Task: estimate the r²SCAN result for interstitial F in NbC (Fm-3m) (F takes a site of C and pushes that atom out, under 1 bar each of HF and H2, if no compound forms) (remark: not checked against measurements; the defect's cell may have distorted, which slightly raises its energy).
Answer: log₁₀ ceq (dissolved F atoms per host atom, T = 100 °C) -57.6, log₁₀ ceq (dissolved F atoms per host atom, T = 400 °C) -33.3 and log₁₀ ceq (dissolved F atoms per host atom, T = 800 °C) -21.9

Task: estimate the r²SCAN result for interstitial F in V (Im-3m) (under 1 bar of F2, if no compound forms) (remark: not checked against measurements; run without spin, though r2SCAN would give the crystal moments; beyond the dilute limit, so only a formal value).
Answer: log₁₀ ceq (dissolved F atoms per host atom, T = 100 °C) 29.6, log₁₀ ceq (dissolved F atoms per host atom, T = 400 °C) 14.7 and log₁₀ ceq (dissolved F atoms per host atom, T = 800 °C) 7.8

Q: What does r²SCAN give for interstitial F in NbN (P-6m2) (HF and H2 partial pressures of 1 bar each, compound formation neglected) (remark: not checked against measurements)?
A: The log₁₀ ceq (dissolved F atoms per host atom, T = 100 °C) is -48.9, the log₁₀ ceq (dissolved F atoms per host atom, T = 400 °C) is -29.5 and the log₁₀ ceq (dissolved F atoms per host atom, T = 800 °C) is -20.5.